Compound; System; Method; Remark; Result
AlAs1−xSbx (x = 0.3125)/AlAs1−xSbx (x = 0.5625) heterojunction, (001) orientation, at the in-plane lattice constant of InP; -; HSE06 + spin-orbit coupling; -; "conduction band offset E_c(second layer) − E_c(first layer) 0.126 eV; valence band offset E_v(first layer) − E_v(second layer) -0.169 eV; calculated energy gap of the first layer 1.523 eV; calculated energy gap of the second layer 1.480 eV"
Hf on ZnTe(110); -; r2SCAN; -; energy per unit interface area 0.44 J/m^2
film of Pd(110) on RbGeI3(110); -; r²SCAN+rVV10; this method failed a lab check: work of separation; work per unit area to separate the interface into two free surfaces 1.90 J/m^2
film of InGaP2(100) [zincblende (110)] on ZnAl2S4(110); -; r²SCAN+rVV10; -; "work per unit area to separate the interface into two free surfaces 0.65 J/m^2; shortest interatomic distance across the interface 2.34 Å; interfacial dipole shift -0.03 eV"
Pm-3m Ni3Ge(110) on P-3m1 CaZn2P2(0001); -; r²SCAN+rVV10; -; "shortest interatomic distance across the interface 2.23 Å; interfacial dipole shift 0.17 eV"
film of ScAl3N4(010) [wurtzite (11-20)] on WSe2(0001); -; r²SCAN+rVV10; -; "work per unit area to separate the interface into two free surfaces 0.41 J/m^2; shortest interatomic distance across the interface 3.00 Å; interfacial dipole shift -0.07 eV"
Pt dopant on the interfacial Ni site of the NiGe(001)/Ge(001) contact; 1.03 × 10¹⁴ atoms per square centimeter; r2SCAN; "the contact is strongly strained; an idealized interface; this method failed its lab check"; impurity segregation energy (interface minus bulk NiGe) -0.18 eV
film of In(001) on triclinic HfZrO4(001) [baddeleyite (001)]; -; r²SCAN+rVV10; this method failed a lab check: work of separation; work per unit area to separate the interface into two free surfaces 0.59 J/m^2
crystalline Ta on amorphous HfO2 with 2 O/nm² between them; -; r2SCAN; "a learned potential made the glass; this method failed its lab check"; EWF 3.830 eV
film of BeSiN2(010) on CaGe2O5(100); -; r²SCAN+rVV10; -; "work per unit area to separate the interface into two free surfaces 1.51 J/m^2; shortest interatomic distance across the interface 1.66 Å; interfacial dipole shift 0.83 eV"
film of cubic TaN(100) on BiOI(001); -; r²SCAN+rVV10; this method failed a lab check: work of separation; work per unit area to separate the interface into two free surfaces 0.69 J/m^2
Sb2Te3/SbI3 heterobilayer; -; r²SCAN+rVV10; -; "interfacial binding energy (E_b) 11.50 meV/Å^2; interlayer separation 3.676 Å; dipole-induced potential step at the interface 0.004 eV"